| formula | symmetry | theory | magnetization M [μB per atom] |
|---|---|---|---|
| trigonal YLi₃N₂ | P3̄m1 | DFT (r2SCAN) | 0.00 |
| BaSrO2 | P4/mmm | DFT (r2SCAN) | 0.00 |
| orthorhombic In₂RhCa | Cmcm | DFT (r2SCAN) | 0.00 |
| monoclinic ordered Ta₄Se₀.₅S₀.₅ | C2/m | DFT (r2SCAN) | 0.00 |